Simulation summary

r2SCAN meta-GGA gives CN$_4$Ti$_5$ (space group R$\bar{3}$m, rhombohedral) a net moment of 0.0 μB per atom.